Calculations on cubic mercury telluride (No. 216) with GGA-PBEsol yield a polycrystalline P-wave velocity of 2.781 km/s, a transverse sound velocity v_t of the polycrystalline aggregate of 1.346 km/s and an elastic Debye temperature θ_D of 138.2 K. When HgTe (F-43m) is measured, the longitudinal speed of sound is 2.76 km/s (298 K) and the Debye temperature is 147.5 K.

With GGA-PBEsol, we obtain for Ca6SeTe3S2 (No. 5) a polycrystalline P-wave velocity of 4.758 km/s, a transverse sound velocity v_t of the polycrystalline aggregate of 2.808 km/s and an elastic Debye temperature θ_D of 308.0 K.

With PET-OMat-S (machine-learned potential), we obtain for Sn2Si3Ge3 (No. 8) a polycrystalline P-wave velocity of 4.942 km/s, a transverse sound velocity v_t of the polycrystalline aggregate of 2.947 km/s and an elastic Debye temperature θ_D of 331.0 K.

Calculations on Sc6N3SO2 (C2/m) with HSE06 hybrid DFT yield a polycrystalline P-wave velocity of 8.941 km/s, a transverse sound velocity v_t of the polycrystalline aggregate of 5.394 km/s and an elastic Debye temperature θ_D of 771.8 K.